Computed values

[r²SCAN] Ag2PbMnCl6 (R-3), (11-20) surface plane, 13.3 Å thin film: ionization potential = 6.4 eV
[GGA-PBEsol] rutile vanadium dioxide, (101) surface plane, 7.2 Å thin film: surface energy = 1.1 J/m^2
[GGA-PBEsol] ErPd2In (Fm-3m), neutral Pd vacancy, calculated in a cell of 32 atoms (remark: doubtful): total spin moment per cell = 21.02 Bohr magnetons
[HSE] Ni10PbSiAs2 (I4/mmm) (remark: doubtful: the cell and its end members may not have kept one structure): mixing energy relative to Ni5PbAs and Ni5SiAs in the P4/mmm structure = 25.43 meV per atom
[HSE12s+SOC] Sc2IrAg (Fm-3m), (110) surface plane, 9.3 Å thin film (remark: doubtful: it includes the strain energy of another functional's geometry): surface energy = 1.4 J/m^2
[HSE] Nb6VPd (I4/mmm), (100) surface plane, 11.4 Å thin film: D(E) averaged from about 0.2 eV below to about 0.2 eV above E_F = 0.748 states/eV per atom
[optPBE-vdW] D019 Fe3Ge, (10-11) surface plane, 9.0 Å thin film: D(E) averaged from about 0.2 eV below to about 0.2 eV above E_F = 0.893 states/eV per atom, spin polarisation near the Fermi level = -23.05 %, maximum atom-resolved spin moment = 2.387 Bohr magnetons
[SevenNet-0 (machine-learned potential)] La3RhAl3Sn2 (P-62m): lowest ω_opt(Γ) (< 0 if imaginary) = 47.92 1/cm
[LDA] PbSnS2 (R3m), Ge substituting for Sn, 1 in 7: theoretical largest energy gap near the Fermi level = 0.538 eV, theoretical energy gap between occupied and unoccupied states = 0.538 eV [measured: undoped PbSnS2 (Pnma): optical gap 1.05 eV]
[HSEsol] Mg3In2Ga (Cmmm), (010) surface plane, 6.8 Å thin film: D(E) averaged from about 0.2 eV below to about 0.2 eV above E_F = 0.460 states/eV per atom
[r²SCAN] Hf3Se (Cmcm): volume per atom = 20 Å3/atom
[rVV10] ordered HfS1.25Se0.5Te0.25 (Cm), neutral S vacancy (site 2 of 5), calculated in a cell of 24 atoms: D(E) averaged from about 0.4 eV below to about 0.4 eV above E_F = 0.342 states/eV per atom